rev-vdW-DF2//r2SCAN+rVV10 run on 2×1-reconstructed Ge(001), otherwise H-terminated, reaction In(CH3)3(g) → In(CH3)2* + CH3* (dissociative adsorption) at the two atoms of one dimer (bare Ge and bare Ge), 2.56 nm² cell (remark: not checked against measurements) finished: adsorption energy before reaction (negative if bound) = -0.65 eV, reaction energy (from the separated reactants to the product) = -2.13 eV
r2SCAN+rVV10 run on (2×1) phase of H-capped Si(001), reaction CH3(g) + H* → CH4(g) (abstraction by a radical) at a surface Ge atom next to Si, 2.36 nm² cell (remark: not checked against measurements) finished: adsorption energy before reaction (negative if bound) = -0.11 eV, reaction energy (from the separated reactants to the separated products) = -1.46 eV, reaction energy (from the separated reactants to the adsorbed products, before desorption) = -1.59 eV, desorption energy of the gaseous product = 0.13 eV
RPBE//r2SCAN+rVV10 run on clean m-HfO2(-111), reaction Si2H6 → SiH3* + SiH3* (dissociative adsorption), 1.31 nm² cell (remark: not checked against measurements) finished: adsorption energy before reaction (negative if bound) = 0.41 eV, reaction energy (from the separated reactants to the product) = -0.02 eV
r2SCAN+rVV10 run on LaF3(0001), ligand transfer F* + Ga(NMe2)3 → NMe2* + GaF(NMe2)2, which hands NMe2 to a top La atom (originally bonded to 9 F), 1.33 nm² cell (remark: not checked against measurements) finished: adsorption energy before reaction (negative if bound) = -1.86 eV, reaction energy (from the separated reactants to the separated products) = 1.15 eV, reaction energy (from the separated reactants to the adsorbed products, before desorption) = -0.36 eV, desorption energy of the gaseous product = 1.51 eV
rev-vdW-DF2//r2SCAN+rVV10 run on β-Si3N4(0001) terminated with 6.0 NH2/nm² and 6.0 NH/nm², etch step (*N)2SiF2 + H(g) → (*N)SiF2• + *NH (H• breaking the Si-N back bond, from the N side; once the site has reacted with 1 HF; the site also has a dative bond to *NH2), 1.50 nm² cell (remark: not checked against measurements) finished: adsorption energy before reaction (negative if bound) = -0.24 eV
RPBE//r2SCAN+rVV10 run on α-cristobalite SiO2(101) with a single-silanol density of 4.9 nm⁻², reaction Zn-O-H* + LaCp3 → Zn-O-La(C5H5)2* + CpH (next cycle's ligand exchange; following O-H* + ZnMe2 → O-ZnMe* + CH4 and then O-ZnMe* + H2O → O-Zn(OH)* + CH4; the grafted Zn is bonded to one O and one OH of the surface), 1.63 nm² cell (remark: not checked against measurements; includes a rearrangement of the surface; other bonds change too) finished: adsorption energy before reaction (negative if bound) = 0.19 eV
r2SCAN+rVV10 run on clean GaSb(110), reaction SbH3(g) → SbH2* + H* (dissociative adsorption; SbH2 goes to the Ga atom and H to the Sb atom) at two bonded surface atoms (bare Ga and bare Sb), 1.58 nm² cell (remark: not checked against measurements) finished: adsorption energy before reaction (negative if bound) = -0.64 eV, reaction energy (from the separated reactants to the product) = -0.41 eV
HSE06-D3(BJ)//r2SCAN+rVV10 run on amorphous AlOF, ligand transfer F* + SiCl3(CH3) → Cl* + SiFCl2(CH3), which hands Cl to a top Al atom (originally bonded to 4 F and 2 O), 1.39 nm² cell (remark: not checked against measurements; one site of one small amorphous model; the starting site has a lower form) finished: adsorption energy before reaction (negative if bound) = -0.77 eV, reaction energy (from the separated reactants to the separated products) = -0.23 eV, reaction energy (from the separated reactants to the adsorbed products, before desorption) = -1.09 eV, desorption energy of the gaseous product = 0.87 eV
r2SCAN+rVV10 run on 4H-SiC(11-20):H surface, reaction AlCH3(g) + H* → AlH(CH3)* (insertion in a surface bond) at a surface Si atom, 1.07 nm² cell (remark: not checked against measurements) finished: adsorption energy before reaction (negative if bound) = -0.44 eV, reaction energy (from the separated reactants to the product) = -1.29 eV
HSE06-D3(BJ)//r2SCAN+rVV10 run on dimerized Si(100)-(2×1) with one terminal Si-H bond per dimer atom, etch step (*Si)2(*SiH)Si• + CHF3(g) → (*Si)2(*SiH)SiF + CHF2(g) (the dangling bond taking F from CHF3), 1.18 nm² cell (remark: not checked against measurements) finished: adsorption energy before reaction (negative if bound) = -0.17 eV, reaction energy (from the separated reactants to the separated products) = -0.22 eV, reaction energy (from the separated reactants to the adsorbed products, before desorption) = -0.37 eV, desorption energy of the gaseous product = 0.15 eV
r2SCAN+rVV10 run on hydrogen-passivated germanium (001) surface with 2×1 periodicity, reaction AsH3(g) + H* → AsH2* + H2(g) (exchange with a surface group; the two bonds swap partners) at a surface Sn atom next to Ge, 2.56 nm² cell (remark: not checked against measurements) finished: adsorption energy before reaction (negative if bound) = -0.20 eV, reaction energy (from the separated reactants to the separated products) = -0.67 eV, reaction energy (from the separated reactants to the adsorbed products, before desorption) = -0.71 eV, desorption energy of the gaseous product = 0.04 eV
rev-vdW-DF2//r2SCAN+rVV10 run on ZnO(10-10) (wurtzite, P6_3mc, bare surface), ligand transfer O* + POCl3 → O-POCl2* + Cl*, which hands Cl to a top Zn atom (originally bonded to 3 O), 1.34 nm² cell (remark: not checked against measurements) finished: adsorption energy before reaction (negative if bound) = -0.87 eV, reaction energy (from the separated reactants to the product) = -3.02 eV
rev-vdW-DF2//r2SCAN+rVV10 run on clean (110) surface of GaAs, reaction Sb(CH3)3(g) → Sb(CH3)2* + CH3* (dissociative adsorption; Sb(CH3)2 goes to the As atom and CH3 to the Ga atom) at two bonded surface atoms (bare Ga and bare As), 1.35 nm² cell (remark: not checked against measurements) finished: adsorption energy before reaction (negative if bound) = -0.91 eV, reaction energy (from the separated reactants to the product) = -1.14 eV
RPBE//r2SCAN+rVV10 run on hydroxylated (0001) surface of hexagonal La2O3 with 10.0 OH groups per nm², reaction OH* + aniline → NHPh* + H2O (surface group's replacement), 1.20 nm² cell (remark: not checked against measurements; a more strongly bound state lies off this path) finished: adsorption energy before reaction (negative if bound) = 0.15 eV
RPBE//r2SCAN+rVV10 run on bare InAs(001)-β2(2×4), reaction Sb(CH3)3(g) → Sb(CH3)2* + CH3* (dissociative adsorption) at the two atoms of one dimer (bare As and bare As), the dimer is a top one, 2.96 nm² cell (remark: not checked against measurements; the adsorbed state is at another site) finished: adsorption energy before reaction (negative if bound) = -0.10 eV
RPBE//r2SCAN+rVV10 run on bare zinc-blende ZnS(110), etch step *Zn + *SH + HCl(g) → *Zn-Cl + H2S(g) (HCl turning SH into H2S; once the site has reacted with 1 HCl), 1.22 nm² cell (remark: not checked against measurements) finished: adsorption energy before reaction (negative if bound) = -0.15 eV, reaction energy (from the separated reactants to the separated products) = 0.23 eV